Calculated properties

Task: estimate the DFT (PBEsol) result for ordered In$_{0.5}$Ga$_{0.5}$P (P3m1, No. 156) (-0.75% biaxial strain in the (0001) plane).
Answer: m$_h$* (harmonic average over directions) 0.197 m0, strain energy E$_s$ 1.294 meV/atom and average in-plane stress (tensile positive) -1.248 GPa

Q: What does r2SCAN-L give for Sn$_3$TeSe$_5$ (R3, No. 146)?
A: The m$_h$* (harmonic average over directions) is 0.769 m0.

Task: estimate the DFT (PBEsol) result for Ru4Cu (Immm) (+1.2% biaxial strain in the (001) plane).
Answer: electronic density of states near the Fermi level (within about 0.2 eV) 1.059 states/eV per atom, strain energy E$_s$ 6.871 meV/atom and average in-plane stress (tensile positive) 6.800 GPa

Q: What does DFT (PBEsol) give for MnCoGe (Pnma, No. 62)?
A: The formation enthalpy is -0.22 eV per atom.

Task: estimate the optPBE-vdW result for Ti3Ru2Mg3 (P-62m) (on the lattice of Ti3Ru2In3).
Answer: electronic density of states near the Fermi level (within about 0.2 eV) 0.934 states/eV per atom

Task: estimate the AM05 result for HfV$_3$ (P4/nmm, No. 129).
Answer: theoretical bandgap 0.00 eV

Q: What does r2SCAN+D3(BJ) give for Ar (Im-3m) (at 2 GPa) (remark: doubtful)?
A: The m$_h$* (harmonic average over directions) is 1.870 m0.

Task: estimate the vdW-DF-cx result for C$_{24}$H$_{28}$N$_2$O$_4$ (C2/c, No. 15) (at 1 GPa).
Answer: electron band mass 1.59 m0